First-principles data

crystal  symmetry  theory  formation energy from the elements [eV atom⁻¹]
orthorhombic Mn2Fe3Sn3  #47  MACE-MPA-0 (machine-learned potential)  0.17